Simulation summary

r²SCAN predicts that an O atom (neighbours Ga at 1.87 Å (which has 3 O), Ga at 1.91 Å (4 O), In at 2.29 Å (6 O), In at 2.46 Å (6 O); 2.96 Å from the defect) at an O vacancy (charge +1; the missing O was bonded to 2 Ga and 2 Zn; nearest metals Zn at 1.8 Å, Ga at 2.1 Å, Ga at 2.4 Å, Zn at 2.6 Å and Ga at 3.1 Å) in low-density amorphous InGaZnO4 (5.53 g/cm³) (remark: a learned potential made the glass; this form is never the stable one in HSE06) has a spin-up minus spin-down s-electron count in the atomic PAW sphere of 0.003 electrons and a p-electron spin moment of the atom within its PAW sphere of 0.045 electrons.